DFT results

Q: What does PBEsol give for Ag2CuSn [P21/m]?
A: The shortest interatomic contact is 2.698 Å.

Q: What does PBEsol give for Cl3GeRb [P21/m]?
A: The shortest interatomic contact is 2.329 Å.

Task: estimate the PBEsol result for Ge2Sc2Se2Te3 [Cm].
Answer: shortest interatomic contact 2.608 Å

Q: What does PBEsol give for Ti3CrN4 [C2/m]?
A: The shortest interatomic contact is 2.027 Å.

Q: What does PBE give for Ge2N4Si [P21/m]?
A: The shortest interatomic contact is 1.738 Å.

Task: estimate the r²SCAN result for iridarsenite (As2Ir).
Answer: shortest interatomic contact 2.433 Å

Q: What does PBE give for GeSiO4 [P2/c]?
A: The shortest interatomic contact is 1.787 Å.

Q: What does PBEsol give for CoRuSi4 [C2/m]?
A: The shortest interatomic contact is 2.255 Å.

Task: estimate the PBEsol result for N5Nb2Ta2Ti [C2/m].
Answer: shortest interatomic contact 2.087 Å

Q: What does PBE give for TiNbGe2Si2 [C2]?
A: The shortest interatomic contact is 2.582 Å.

Q: What does PBEsol give for HfN4Sr2Zr [C2/m]?
A: The shortest interatomic contact is 2.242 Å.

Task: estimate the PBE result for NiPdSi2 [P21/m].
Answer: shortest interatomic contact 2.294 Å

Q: What does PBEsol give for CrF2 [P21/c]?
A: The shortest interatomic contact is 1.963 Å.

Q: What does PBE give for CN3Nb2V2 [Cm]?
A: The shortest interatomic contact is 1.999 Å.

Task: estimate the LDA result for PdPtSi2 [P21/m].
Answer: shortest interatomic contact 2.407 Å

Q: What does PBE give for Bi4ClO4P [C2/m]?
A: The shortest interatomic contact is 2.211 Å.